DFT results

Crystal	Symmetry	Case	Method	Mean radial shift ⟨Δr⟩ of the defect's first neighbours (negative if inward) [Å]	Largest host-atom relaxation distance [Å]
La10Ge3As3	P31m	neutral lanthanum-site vacancy (next to 3 As, 3 Ge and 8 La), 48-atom supercell	DFT (r2SCAN)	-0.067	0.312
YSc4AlN6	C2/m	neutral N vacancy (site 1 of 4), 36-atom cell	DFT (r2SCAN)	0.081	0.203
ordered Sn0.2Ge0.8S0.8Te0.2	Cm	neutral sulfur-site vacancy (site 1 of 4), 30-atom supercell	DFT (PBEsol)	-0.068	0.351
ordered GeS0.5Te0.5	Cc	neutral sulfur-site vacancy, 32-atom supercell	DFT (PBEsol)	-0.796	3.008